Within HSE06 hybrid DFT, triclinic MoO3·2H2O [P1] is found to have a theoretical electronic band gap of 3.57 eV.
cubic Cs2ZnOs(CN)6 [Fm-3m] was studied in HSE06 hybrid DFT, where its theoretical electronic band gap equals 5.47 eV.
Lu(BF4)F2 [Pnma] was studied in HSE06 hybrid DFT, where its theoretical electronic band gap equals 9.78 eV.
cubic LiMgSi [F-43m] was studied in GGA-PBEsol, where its theoretical electronic band gap equals 0.00 eV.
Within HSE06 hybrid DFT, tetragonal Zn3FeO4 [I-42m] is found to have a theoretical electronic band gap of 0.39 eV.
Within HSE06 hybrid DFT, Nb2O2Br3Cl [P1] is found to have a theoretical electronic band gap of 1.84 eV.
NaSH [R3m] was studied in DD-RSH-CAM, where its theoretical electronic band gap equals 5.98 eV.
LiSrLaSe3 [Imm2] was studied in HSE06 hybrid DFT, where its theoretical electronic band gap equals 2.67 eV.